DFT results

## Ni3Sn2 (R-3m), (10-11) surface plane, 4.4 Å thick
DFT-LDA results
electron work function: 4.68 eV

## HgZn4Te5 (Imm2)
MACE-MPA-0+D3(BJ) (machine-learned potential) results
formation energy per atom: -0.32 eV per atom

## AuC2Na (P4/mmm), (110) surface plane, 5.3 Å thick
HSE06 hybrid DFT results
ionization potential (IP): 6.24 eV

## Ge3Lu5O (P6_3/mcm), neutral O-site vacancy, 36-atom simulation cell
r2SCAN meta-GGA results
mean outward relaxation of the nearest neighbours around the defect: 0.059 Å
largest displacement of a host atom: 0.067 Å

## FFeO3Te (P2_1/c), neutral O-site vacancy (site 3 of 3), 48-atom simulation cell
r2SCAN meta-GGA results
remark: not the ground state
mean outward relaxation of the nearest neighbours around the defect: 0.391 Å
largest displacement of a host atom: 0.570 Å

## AgSb3 (R-3m), (11-20) surface, 12.6 Å film
r2SCAN meta-GGA results
remark: doubtful: the cell's symmetry or starting geometry may have kept it from a lower structure
N(E) within ~0.2 eV of EF: 0.574 states/eV per atom

## Bi3Y4 (I-43d), neutral Y-on-Bi antisite defect, 28-atom simulation cell
r2SCAN+SOC results
N(E) within ~0.4 eV of EF: 0.909 states/eV per atom

## GeSeTe (P2_1/m), two-dimensional crystal, 1 monolayer
rVV10 results
calculated bandgap: 0.28 eV